DFT results

| compound | space group | theory | result | experiment |
|---|---|---|---|---|
| GeHf2Se2Si | No. 129 | r2SCAN meta-GGA | energy of formation -1.06 eV/atom | - |
| Gd3Al2C2N2 | R-3m | r2SCAN meta-GGA | largest atomic moment 6.95 μB; magnetisation 0.65 T; size of the spin polarisation at Fermi level 8 %; lead of parallel spins over the best other order -2 meV per magnetic atom | - |
| Ba6Nb2O11 | No. 1 | DFT (PBE) | density 5.54 g/cm³; energy above competing phases 29 meV/atom; cohesive energy 5.92 eV/atom | Ba6Nb2O11 (phase not stated): density 5.98 g/cm³ |
| Hg2InLiTe4 | No. 121 | r²SCAN+rVV10 | volume 33.6 Å³/atom | - |